Formula	Space group	Functional	Remark	Mixing energy relative to FrNaTe and FrNaSe in the P4/nmm structure [meV per atom]
orthorhombic Na2Fr2TeSe	Imma	CAM-B3LYP	doubtful: it includes the strain energy of another functional's geometry	9.992